First-principles data

Compound & Symmetry & System & Functional & Remark & Mean transverse strain [%] \\
\hline
rhombohedral Hg₄Se₅Zn & R3m & +1% uniaxial strain parallel to [0001] & DFT-PBEsol & - & -0.327 \\
Ba2S3 & I41md & +1.5% uniaxial strain along [001] & DFT-PBEsol & - & -0.606 \\
tetragonal Ruddlesden-Popper Hf₂O₇Sr₃ & - & -2.4% uniaxial strain parallel to [110] & DFT-PBE & - & 0.697 \\
gamma-CuTi-type AgTi & - & +2.25% uniaxial strain parallel to [001] & DFT-PBEsol & - & -0.847 \\
tetragonal AuNiO₂ & P4̄m2 & +2.4% uniaxial strain parallel to [110] & DFT-PBEsol & - & -0.980 \\
GeSi7 & R3m & +3% uniaxial strain along [0001] & DFT-PBEsol & - & -0.499 \\
Sn3PtS7Se & R3m & -0.5% uniaxial strain along [0001] & DFT-PBEsol & - & 0.110 \\
8H-silicon carbide & - & -0.5% uniaxial strain parallel to [11̄00] & DFT-PBE & - & 0.072 \\
wurtzite gallium antimonide & P6₃mc & -2.4% uniaxial strain parallel to [112̄0] & DFT-PBEsol & - & 0.586 \\
InAlAsSb & R3m & -1.5% uniaxial strain along [0001] & DFT-PBE & - & 0.326 \\
HgZnS2 & P3m1 & -1% uniaxial strain along [11-20] & DFT-PBE & - & 0.319 \\
trigonal C₄Ge₂Si₃Sn₃ & P3m1 & +0.5% uniaxial strain parallel to [11̄00] & rev-vdW-DF2 & - & -0.133 \\
rhombohedral C₃Hf₂NZr₂ & R3m & +2% uniaxial strain parallel to [0001] & DFT-PBEsol & - & -0.405 \\
hexagonal Co₆NbTa & P6̄m2 & -1.2% uniaxial strain parallel to [0001] & DFT-PBEsol & - & 0.304 \\
Ga5P3As2 & R3m & -1% uniaxial strain along [0001] & DFT-PBEsol & - & 0.193 \\
tetragonal Ba₂O₆SnZr & P4/mmm & -2% uniaxial strain parallel to [001] & DFT-PBEsol & - & 0.465 \\
tetragonal NbO₂ (niobium dioxide) & I4₁/amd & +0.5% uniaxial strain parallel to [110] & DFT (r2SCAN) & - & -0.180 \\
tetragonal Fe₂PtRu & P4/mmm & -1.6% uniaxial strain parallel to [110] & DFT-PBEsol & - & 0.388 \\
ferroelectric LiTaO3 & R3c & -0.75% uniaxial strain along [11-20] & DFT-PBE & - & 0.153 \\
rhombohedral In₂N₄ScY & R3̄m & -1.5% uniaxial strain parallel to [112̄0] & DFT (r2SCAN) & - & 0.387 \\
rhombohedral GdAlO₃ (gadolinium aluminate) & R3̄c & +1% uniaxial strain parallel to [11̄00] & DFT-PBE & doubtful: the cells may differ in a second way, such as a distortion that only some of them made, so their differences needn't come from the stated change & -0.138 \\
tetragonal AgAu₃Cd₃Co & P4mm & -2.4% uniaxial strain parallel to [001] & DFT-PBE & - & 1.206 \\
tetragonal Ru₂TaTi & P4/mmm & -0.5% uniaxial strain parallel to [001] & DFT-PBEsol & - & 0.234 \\
tetragonal Ba₂HfO₄ & I4/mmm & -3% uniaxial strain parallel to [001] & DFT-PBEsol & - & 0.749 \\